Calculated properties

reduced-density amorphous InGaZnO$_4$ (ρ = 4.75 g cm⁻³), H atom (neighbours In at 1.86 Å (which has 4 O), In at 2.02 Å (5 O); nearest O at 2.77 and 2.82 Å) at an O vacancy holding one H (charge 0; as H on metal; the missing O was bonded to 2 In and 1 Ga; nearest metals Ga at 1.8 Å, In at 2.2 Å, In at 2.4 Å, Ga at 3.3 Å and Zn at 3.3 Å); HSE06 on r²SCAN geometries (remark: a learned potential made the glass; it may ionize in a larger cell; this form is never the stable one in HSE06); net s spin on the atom (in its PAW sphere): 0.012 electrons